| crystal | case | functional | remark | solution energy (taking up bixbyite Sm2O3 and giving off monoclinic HfO2) [eV per Sm] | magnitude of the change on doping in the vacuum-level step [eV] |
|---|---|---|---|---|---|
| slab model of the monoclinic Hf0.5Zr0.5O2 (-111) surface (P21/c, free-standing, 6 cation layers) | Hf and Zr in alternate planes, bare, doped with 2 Sm for Hf and 1 O vacancy per 44 Å² cell, dopants in the middle layers | PBEsol on r2SCAN+rVV10 geometries | not checked against measurements | 0.739 | 0.48 |